DFT results

compound	symmetry	method	volume [Å³ per atom]
VCaBaO4	I4mm, #107	CHGNet 0.3.0 (machine-learned potential)	14